First-principles data

r2SCAN-D4/SMD//B3LYP-D4 gives H3PO4 attack on a Hf(OH)3-OHf(OH)3 cluster representing HfO2 with Hf–O bond rupture in aqueous medium (+1 explicit H₂O, etchant 1 mol/L, metal coordinates the incoming group first) (remark: this method missed its lab check; the metal has fewer neighbors than in many solids, so may react far more easily than its film; the metal may hold too few waters; ωB97M-V's barriers on metals are below measured ones; forms with a further bridge, which can be much lower, were left out) a Gibbs free energy barrier at 25 °C (largest rise from the reactants or any preceding minimum, including off-path minima) of 53.2 kJ mol⁻¹ and a log₁₀(k_TST/s⁻¹) per bond (25 °C, [etchant] = 1 M) of 3.5.
PBE0-D3(BJ)/SMD//B3LYP-D4 predicts that HF2⁻-induced splitting of the Ta–N bond in the oxidized tantalum nitride surface model TaO(OH)2-NHTaO(OH)2 under aqueous conditions (3 additional explicit water molecules, 1 M etchant, pathway in which the metal first binds the incoming group) (remark: this method missed its lab check; the metal has fewer neighbors than in many solids, so may react far more easily than its film; the metal may hold too few waters; ωB97M-V's barriers on metals are below measured ones; forms with a further bridge, which can be much lower, were left out) has a Δ‡G at 25 °C (greatest increase from the reactants or any preceding local minimum) of 43.1 kJ mol⁻¹ and a log₁₀(k_TST/s⁻¹) per bond (25 °C, [etchant] = 1 M) of 5.2.